Task: estimate the r²SCAN+rVV10 result for orthorhombic MgSn₂Sb₂ [No. 36].
Answer: Im ε_inter at ħω = 0.5 eV 43, Im ε_inter at ħω = 0.75 eV 79, Im ε_inter at ħω = 1 eV 69, Im ε_inter at ħω = 1.25 eV 54, Im ε_inter at ħω = 1.5 eV 40 and Im ε_inter at ħω = 2 eV 35

Task: estimate the r2SCAN result for orthorhombic Ca₂Co₂Rh₂IrB₄ [No. 69].
Answer: Im ε_inter at ħω = 3 eV 9.9 and Im ε_inter at ħω = 5 eV 6.9

Q: What does r2SCAN give for NiRhIr2 [C2/m]?
A: The Im ε_inter at ħω = 3 eV is 17 and the Im ε_inter at ħω = 5 eV is 5.5.

Q: What does r2SCAN give for tetragonal Ba₂Zn₃Al₄Si [No. 115]?
A: The Im ε_inter at ħω = 0.5 eV is 79, the Im ε_inter at ħω = 0.75 eV is 49, the Im ε_inter at ħω = 1 eV is 28, the Im ε_inter at ħω = 1.25 eV is 18, the Im ε_inter at ħω = 1.5 eV is 18 and the Im ε_inter at ħω = 2 eV is 23.

Task: estimate the r2SCAN result for trigonal SrY₃Al₈ [No. 156].
Answer: Im ε_inter at ħω = 3 eV 19 and Im ε_inter at ħω = 5 eV 6.8

Task: estimate the r2SCAN result for Hf3Zr3AlSb2 [P-62m].
Answer: Im ε_inter at ħω = 3 eV 14 and Im ε_inter at ħω = 5 eV 7.8

Task: estimate the r2SCAN result for TiMoSi [Pnma].
Answer: Im ε_inter at ħω = 3 eV 19 and Im ε_inter at ħω = 5 eV 8.5

Task: estimate the r2SCAN result for monoclinic La₆O₅N [No. 12].
Answer: Im ε_inter at ħω = 3 eV 1.4 and Im ε_inter at ħω = 5 eV 1.4

Q: What does r2SCAN give for Hf2Fe3Si [P63/mmc]?
A: The Im ε_inter at ħω = 3 eV is 17 and the Im ε_inter at ħω = 5 eV is 7.8.

Task: estimate the r2SCAN result for Zr6In5Ga [Immm].
Answer: Im ε_inter at ħω = 0.5 eV 35, Im ε_inter at ħω = 0.75 eV 24, Im ε_inter at ħω = 1 eV 18, Im ε_inter at ħω = 1.25 eV 22, Im ε_inter at ħω = 1.5 eV 21 and Im ε_inter at ħω = 2 eV 17

Task: estimate the r2SCAN result for orthorhombic W₂MoNiB₃ [No. 63].
Answer: Im ε_inter at ħω = 3 eV 16 and Im ε_inter at ħω = 5 eV 14

Q: What does r²SCAN+rVV10 give for monoclinic PtRh₃Se₈ [No. 12]?
A: The Im ε_inter at ħω = 3 eV is 15 and the Im ε_inter at ħω = 5 eV is 7.1.

Task: estimate the r2SCAN result for orthorhombic Mg₃Zr₅ [No. 25].
Answer: Im ε_inter at ħω = 0.5 eV 91, Im ε_inter at ħω = 0.75 eV 56, Im ε_inter at ħω = 1 eV 48, Im ε_inter at ħω = 1.25 eV 42, Im ε_inter at ħω = 1.5 eV 32 and Im ε_inter at ħω = 2 eV 23

Q: What does r2SCAN give for tetragonal Pt₇ZnSi₂ [No. 139]?
A: The Im ε_inter at ħω = 0.5 eV is 99, the Im ε_inter at ħω = 0.75 eV is 52, the Im ε_inter at ħω = 1 eV is 42, the Im ε_inter at ħω = 1.25 eV is 49, the Im ε_inter at ħω = 1.5 eV is 35 and the Im ε_inter at ħω = 2 eV is 27.

Task: estimate the r2SCAN result for tetragonal BaMgCuSn₂ [No. 119].
Answer: Im ε_inter at ħω = 0.5 eV 20, Im ε_inter at ħω = 0.75 eV 12, Im ε_inter at ħω = 1 eV 8.6, Im ε_inter at ħω = 1.25 eV 19, Im ε_inter at ħω = 1.5 eV 18 and Im ε_inter at ħω = 2 eV 16

Task: estimate the r2SCAN result for Bi2Nb3S6 [P63/mcm].
Answer: Im ε_inter at ħω = 0.5 eV 2.4, Im ε_inter at ħω = 0.75 eV 5.5, Im ε_inter at ħω = 1 eV 4.7, Im ε_inter at ħω = 1.25 eV 8.2, Im ε_inter at ħω = 1.5 eV 10 and Im ε_inter at ħω = 2 eV 11

Q: What does r2SCAN give for La5Ni2Cu5 [C2/m]?
A: The Im ε_inter at ħω = 3 eV is 9.5 and the Im ε_inter at ħω = 5 eV is 5.5.

Task: estimate the r2SCAN result for monoclinic Y₂Zr₃Ni₂ [No. 12].
Answer: Im ε_inter at ħω = 0.5 eV 68, Im ε_inter at ħω = 0.75 eV 49, Im ε_inter at ħω = 1 eV 41, Im ε_inter at ħω = 1.25 eV 32, Im ε_inter at ħω = 1.5 eV 26 and Im ε_inter at ħω = 2 eV 20

Task: estimate the r2SCAN result for orthorhombic SrCaCuAs₂ [No. 36].
Answer: Im ε_inter at ħω = 0.5 eV 21, Im ε_inter at ħω = 0.75 eV 18, Im ε_inter at ħω = 1 eV 7.7, Im ε_inter at ħω = 1.25 eV 3.1, Im ε_inter at ħω = 1.5 eV 2.4 and Im ε_inter at ħω = 2 eV 2.3

Task: estimate the r2SCAN result for tetragonal Ti₃In₂Al [No. 123].
Answer: Im ε_inter at ħω = 0.5 eV 60, Im ε_inter at ħω = 0.75 eV 35, Im ε_inter at ħω = 1 eV 36, Im ε_inter at ħω = 1.25 eV 24, Im ε_inter at ħω = 1.5 eV 22 and Im ε_inter at ħω = 2 eV 18

Task: estimate the r2SCAN result for Ca2ScO3 [Immm].
Answer: Im ε_inter at ħω = 0.5 eV 7.6, Im ε_inter at ħω = 0.75 eV 1.8, Im ε_inter at ħω = 1 eV 0.49, Im ε_inter at ħω = 1.25 eV 0.78, Im ε_inter at ħω = 1.5 eV 0.67 and Im ε_inter at ħω = 2 eV 0.97

Task: estimate the r2SCAN result for monoclinic Y₃Ag₈ [No. 12].
Answer: Im ε_inter at ħω = 0.5 eV 75, Im ε_inter at ħω = 0.75 eV 52, Im ε_inter at ħω = 1 eV 32, Im ε_inter at ħω = 1.25 eV 21, Im ε_inter at ħω = 1.5 eV 16 and Im ε_inter at ħω = 2 eV 13

Q: What does r2SCAN give for orthorhombic BaCaPt₁₀ [No. 47]?
A: The Im ε_inter at ħω = 3 eV is 11 and the Im ε_inter at ħω = 5 eV is 5.8.

Task: estimate the r2SCAN result for tetragonal Cr₂MnAl [No. 99].
Answer: Im ε_inter at ħω = 0.5 eV 27, Im ε_inter at ħω = 0.75 eV 22, Im ε_inter at ħω = 1 eV 16, Im ε_inter at ħω = 1.25 eV 18, Im ε_inter at ħω = 1.5 eV 22 and Im ε_inter at ħω = 2 eV 19